When the hydroxylated β-Ga₂O₃(010) surface (initially 5.8 terminal OH nm⁻² and 5.8 bridging OH nm⁻²) at an adsorbed HF coverage of 1.5 nm⁻² (periodic surface cell, 1.37 nm² in area) is calculated with r2SCAN+rVV10, the mean Bader charge of added F bonded to 1 Ga is -0.79 e and the mean length of the F-Ga bonds formed by added F with Ga coordination number 1 is 1.855 Å.
When the reaction SiH3* + H* → SiH2* + H2(g) (elimination from an adsorbed fragment; the group's H leaves with the other site's H) at the two atoms of one dimer (Si-SiH3 and Si-H) on otherwise H-terminated Si(001)-(2×1) (slab model with a 2.36 nm² lateral cell) is calculated with rev-vdW-DF2//r2SCAN+rVV10 (remark: not checked against measurements), the ΔEr at the best site identified, products at infinite separation is 1.30 eV.
We ran rev-vdW-DF2 on NH₂(ads) on TiSi(210) (Si-term., b < c < a) (remark: this method missed its lab check) and found that its ΔE_form (ref. NH₃(g) and H₂(g)) is -0.73 eV.
When an O atom (bonded to 2 In and 2 Zn; 2.62 Å from the defect) at an O vacancy holding two H (charge +2; as one H on metal and a hydroxyl; the missing O was bonded to 2 In and 1 Ga; nearest metals Ga at 1.7 Å, In at 2.1 Å, Zn at 3.2 Å, In at 3.3 Å and Zn at 3.4 Å) in a-InGaZnO (In:Ga:Zn = 5:1:6) is calculated with r²SCAN (remark: such values missed their lab check; a learned potential made the glass; the sign means little, as η is near 1), the ¹⁷O NMR quadrupolar coupling parameter C_Q is 2.15 MHz and the EFG asymmetry parameter η is 0.98.
We ran r²SCAN on the Zn-O pair (Zn on Cu's site and interstitial O) in Cu [Fm-3m] (108-site supercell, 3.16 Å apart, sharing 3 host neighbours, O beside 6 Cu) and found that its change in total relaxation volume on association of the two defects is -0.3 Å³, its largest shift in position of any host atom is 0.19 Å, its net Bader charge of zinc is 0.27 e, its minimum Zn-Cu distance is 2.52 Å, its offset Δr(Zn) from the lattice site is 0.04 Å and its net Bader charge of oxygen is -1.15 e.
When an O atom (bonded to 1 In, 1 Ga and 1 Zn; 2.39 Å from the defect) at interstitial H (charge -1; as H on metal; nearest metals Ga at 1.7 Å, Ga at 1.8 Å, Ga at 2.5 Å, In at 2.8 Å and Ga at 3.2 Å) in amorphous InGaZnO4 (cooled at 270 K/ps) is calculated with HSE06 on r2SCAN geometries (remark: such values missed their lab check; a learned potential made the glass; usually not the lowest form at this charge; includes a lasting rearrangement of the glass), the ¹⁷O NMR quadrupolar coupling parameter C_Q is 4.67 MHz.
We ran RPBE//rev-vdW-DF2 on the elementary step C₂H₂* + * → CHC* + H* on NbSi₂(10-12) with Si termination and found that its transition-state energy relative to the adsorbed reactant is 1.08 eV and its apparent activation barrier, referenced to the gas-phase reactant is -1.00 eV.
When the gas-phase reaction ZrPh4 → ZrPh3 + Ph is calculated with a collision-limit estimate on r2SCAN-D4//PBE0-D3(BJ) (remark: not checked against measurements), the upper-bound log10 k(p→∞) at 200 °C, with k in s⁻¹ is -16.2, the upper-bound log10 k(p→∞) at 300 °C, with k in s⁻¹ is -9.9 and the upper-bound log10 k(p→∞) at 400 °C, with k in s⁻¹ is -5.5.
When interstitial H in monoclinic ZrO2 [P21/c] (charge 0, spin 1/2, about C1 symmetry, nucleus: Zr with 7 O at 2.08 to 2.26 Å, 3.24 Å from the atom with the most spin) is calculated with HSE (remark: hardly checked against measurements for such a metal; this charge is never the stable one; the orbital term is left out, and may be large; the isotropic part lacks core polarization), the ⁹¹Zr dipolar hyperfine term T (A∥ = a_iso + 2T) is -5.87 MHz.
We ran B3LYP-D4/C-PCM with no outer waters on [Sn(H₂PO₄)(H₂O)₄]⁺ in aqueous solution (roughly square pyramidal, singlet, ligand bound by 1 phosphoryl O, protonated at phosphoryl O ×2; ligand, in any protonation state: phosphate) and found that its oxygen–hydrogen bond length for the most positive hydrogen is 0.973 Å, its zero point energy EZP is 352.3 kJ/mol and its number of atoms directly bonded to the tin atom is 5.
When the reaction Rh(CH2CHCHCH2)Cp(g) + 9/2 N2H4(g) → Rh(s) + 9 HCN(g) + 10 H2(g) is calculated with r2SCAN+rVV10//rev-vdW-DF2 (remark: this method missed its lab check, putting depositions too far uphill), the ΔE_rxn (electronic) is 10.93 eV, the free energy of reaction, ΔGr, at 200 °C and a partial pressure of 1 bar for each gas is -0.85 eV, the free energy of reaction, ΔGr, at 300 °C and a partial pressure of 1 bar for each gas is -2.74 eV and the free energy of reaction, ΔGr, at 400 °C and a partial pressure of 1 bar for each gas is -4.65 eV.
When V lattice-matched in-plane to an Al(100) substrate is calculated with GGA-PBEsol (remark: the same calculation in r2SCAN+rVV10 missed its lab check on wetting; the program warned about an electronic state), the Eb(1 ML) = (E_slab + N E_atom − EML/slab)/N is 4.99 eV.
When one CO molecule in hydrogen-free a-SiOC containing 9 at.% carbon (Si₄₂C₁₀O₆₄ cell) (static, min.-energy site, 1 cell, d(center–nearest atom) = 3.07 Å in pristine glass, min. contact d(C···O) = 2.94 Å) is calculated with r2SCAN+rVV10 (remark: the glass is a bond-switching model; for the intact gas, which may also react with the glass), the QTAIM charge of the molecule is 0.01 e, the bond length of the molecule is 1.136 Å, the maximum host-atom displacement is 0.04 Å and the glass strain energy is 0.01 eV.
When interstitial Cl in cubic Y2O3 [Ia-3] (in the lowest form on its migration path) is calculated with HSE (remark: a rival form or path lies close; not checked against measurements), the trace of the relaxation volume tensor for q = -1, EF at the VBM is 18.8 Å³ and the relaxation volume ΔV_rel of the -1 charge state, Fermi energy at the conduction band edge is 14.2 Å³.
When monoclinic HfO₂ of space group P21/c doped with La (6.25% of cation sites) and Gd (6.25% of cation sites), compensated by vacancies on 3.12% of O sites (no applied stress, one SQS realization with cell contents Hf₂₈La₂Gd₂O₆₂) is calculated with DFT-LDA (remark: not checked against measurements; 4f levels left out), the calculated Eg (counting any defect levels) is 3.39 eV.
When Mo-site-doped 2H-MoS₂ (P63/mmc) with an atomic ratio Nb/(Mo + Nb) of 4.17% (7.7×10²⁰ cm⁻³) (periodically doped bulk layered solid, neutral dopants, cell held at the pristine r2SCAN+rVV10 size and shape, no spin-orbit interaction) is calculated with r2SCAN on r2SCAN+rVV10 geometries (remark: the same calculation in HSE06 missed its lab check), the calculated doping-induced band gap change between the host-like band edges is -0.042 eV.
We ran r2SCAN+rVV10 on the reaction Hf-O + H2O → Hf-OH + H-O of one molecule with one Hf-O bond in glassy HfO₂ (at one 2.21 Å bond picked as typical, with the attacked Hf bonded to 6 O, and the leaving O to 4 Hf at angles of 92°, 97° and 121° to the bond, before the molecule comes) (remark: a learned potential made the glass) and found that its Bader atomic charge Q of the attacked hafnium centre is 2.61 e and its QTAIM charge of the leaving O atom is -1.35 e.
We ran transition-state theory on ωB97M-V//r2SCAN+rVV10 on the etch step *Ga + *OH + HF(g) + H2O(g) → *Ga-F + H2O(g) + H2O(g) (HF turning OH into H2O, with H2O as the proton's relay) on GaN(0001) with 75% of the surface Ga atoms terminated by OH and 25% by H₂O (periodic surface cell, 1.05 nm² in area) (remark: not checked against measurements; a barrierless path may exist; a lower path may exist; other bonds change too; the polar slab has an unscreened field; the products lie above the transition state; the surface is metastable, as it has a lower form) and found that its common logarithm of the elementary-step rate constant in s⁻¹ at 25 °C, referenced to the adsorbed state is 3.8, its common logarithm of the elementary-step rate constant in s⁻¹ at 250 °C, referenced to the adsorbed state is 7.8 and its common logarithm of the elementary-step rate constant in s⁻¹ at 600 °C, referenced to the adsorbed state is 9.9.
We ran harmonic transition-state theory on rev-vdW-DF2 on the conversion of the adsorbates Al(N(CH₃)₂)2 and CuCl into the adsorbates Al(N(CH₃)₂)2Cl and Cu on θ-CuAl₂(001) terminated by aluminum (remark: this method missed its lab check on barriers; the surface itself rearranges; the barrier may be too low, as DFT didn't follow the whole path) and found that its log10 of the reverse rate constant in s⁻¹ at 300 °C, per site at unit coverages is 5.4.
When cluster of 2 Sb atoms on Mo(110) (lowest-energy isomer identified, without surface reaction) is calculated with GGA-PBEsol (remark: the same calculation in r2SCAN+rVV10 missed its lab check), the island binding energy per atom with respect to well-separated adatoms (> 0 if bound) is -0.08 eV, the energy to remove one atom from the cluster as an isolated adatom is -0.16 eV and the Eb = (E_slab + n E_atom − E_cluster/slab)/n is 4.95 eV.
We ran PBE0-D3(BJ)/SMD//B3LYP-D4 on the aqueous cleavage of the B-N bond of B(OH)2-NHBH2 (a cluster model of boron nitride) by water (3 further explicit waters, in pure water, associative path) (remark: this method missed its lab check) and found that its free energy of the pre-reaction complex with respect to the isolated reactants at 25 °C is 14.7 kJ/mol, its ΔG_TS1 relative to the sum of the isolated reactants (B–O bond making, T = 25 °C) is 51.0 kJ/mol, its Gibbs free energy change for forming the intermediate adduct from the separated reactants at 25 °C is 41.2 kJ/mol, its ΔG(TS2, B–N cleavage + 4 H transfers) vs. separated reactants at 25 °C is 99.0 kJ/mol and its product-complex free energy at 25 °C, referenced to the free reactants is -17.8 kJ/mol.
When a phosphorus atom occupying a strontium lattice site in cubic SrTiO₃ [Pm-3m] is calculated with DD-RSH-CAM (remark: this charge state isn't settled), the shortest P–O bond length, q = +3 is 1.49 Å, the distance of the P atom from the lattice site, charge +3 is 1.12 Å, the shortest P–O bond length, q = +1 is 1.64 Å and the distance of the P atom from the lattice site, charge +1 is 1.04 Å.
We ran HSE on interstitial H in amorphous In-Zn oxide (In:Zn = 1:2) (remark: a learned potential made the glass; not checked against measurements; the RPA puts such levels lower in energy) and found that its SD over samples of ε(+1/-1) (most stable site for each charge, hydride only at q = -1) is 0.09 eV.
We ran optB88-vdW//rev-vdW-DF2 on the reaction RuCp2* → Ru(cyclo[CCHCHCHCH])(Cp)* + H* on Ru(0001) precovered with 7.5 H per nm² (slab area 1.59 × 10⁻¹⁴ cm² per cell) (remark: the same calculation in rev-vdW-DF2 missed its lab check on clean surfaces' barriers) and found that its transition-state energy relative to the adsorbed reactant is 0.25 eV and its transition-state destabilisation relative to the clean surface, both energies referenced to the gas (positive = less stable) is 0.01 eV.
We ran rev-vdW-DF2 on an AbC AbC-stacked parallel HfS₂-on-ZrS₂ heterobilayer (site letters run upward, cations lowercase and anions uppercase, layers constrained to equal in-plane lattice constants) (remark: not checked against measurements) and found that its VBM relative to the vacuum level above is -6.511 eV and its energy of the conduction band bottom with the top-side vacuum level set to zero is -5.495 eV.
When C15 Laves phase BaPt₂ (DFT-r2SCAN optimised crystal structure) is calculated with LAK + Boltzmann transport with a constant mean free path (remark: the same calculation in r2SCAN missed its lab check; the mean Hall coefficient's sign depends on the scattering that is assumed), the ordinary Hall coefficient for ωcτ ≪ 1 at 295 K (RH < 0 for electrons) is -4.28 ×10⁻¹⁰ m³/C.
When gaseous MoO2Br2 (name: dibromodioxomolybdenum) is calculated with ωB97M-V without VV10//ωB97X-D3(BJ), the molecular dipole moment is 1.26 D.
We ran r2SCAN+rVV10 on Si₂Cl₆ adsorbate on the clean (111) surface of iridium (intact molecule, surface coverage 0.98 nm^-2) (remark: at best metastable, as a reacted form is lower in r2SCAN+rVV10) and found that its energy cost of deforming the surface to its adsorbed geometry is 0.00 eV, its adsorbate distortion energy is 0.08 eV, its interaction energy between the deformed adsorbate and the deformed surface is -0.87 eV and its adsorption energy contribution from nonlocal vdW correlation is -0.68 eV.
We ran r2SCAN-D4/SMD//B3LYP-D4 on the breaking of the Si-N bond by H₂F₃⁻(aq) in SiN_x modeled as the cluster Si(NH₂)₂F-NHSiH₃ (associative pathway, 3 additional explicit waters, etchant concentration 1 mol/L) (remark: this method missed its lab check) and found that its product-complex free energy at 25 °C, referenced to the free reactants is -82.3 kJ/mol.
We ran PBE0-D3(BJ) on gaseous GaCl(NH2)2 and found that its Ga-L bond length (L bound through Cl) is 2.136 Å, its Ga-L bond length (L bound through N) is 1.798 Å, its partial charge on the central Ga from IAO population analysis is 0.99 e and its Q_Bader of the central Ga is 1.67 e.
We ran HSE06 + transition-state theory with r2SCAN prefactors on an O vacancy in amorphous In-Zn oxide (In:Zn = 2:1) (168-atom sample no. 8) (remark: a learned potential made the glass; not checked against measurements; the highest saddle's energy is only estimated; corrected for the glass's own relaxation) and found that its activation energy of the defect's diffusivity at charge +2, 100 to 400 °C is 1.66 eV and its log10 of the Arrhenius prefactor of the diffusivity in cm²/s for charge +2 between 100 and 400 °C is 0.7.
We ran rev-vdW-DF2 on RuCp adsorbed on Al-terminated RuAl(100) and found that its nearest-neighbour Ru_ads–Al_surf distance is 2.50 Å, its shortest Ru(adsorbate)–Ru(surface) bond length is 2.94 Å, its longest Ru-C bond length in the adsorbate is 2.27 Å and its longest C–C bond in the adsorbed species is 1.44 Å.